Computed values

NiSi2, B step (close-packed, with a triangular microfacet) on the (111) surface, fluorite structure, unreconstructed, terrace ending in a whole Si-Ni-Si layer, one layer high, from the vicinal (331) surface with terraces 7.7 Å wide, lowest-energy edge termination in PBEsol at midway chemical potentials, whose least coordinated atom is Ni with 6 neighbours, stoichiometric | GGA-PBEsol (remark: such dipoles came out smaller than the few measured ones) | step dipole per period along the edge (positive values lower the work function): -0.138 D
NiAl in Pm3̄m, No. 221, [001] step on the (110) surface, 1 ML step without reconstruction, from vicinal (320) (w_terrace = 10.1 Å), 2nd most stable step-edge termination at mid-range μ in PBEsol, CN_min = 8 (Ni), ΔN_Al = −0.5 per period referenced to bulk and terraces | r²SCAN+rVV10 on rescaled PBEsol geometries (remark: such dipoles came out smaller than the few measured ones) | step dipole per period along the edge (positive values lower the work function): 0.143 D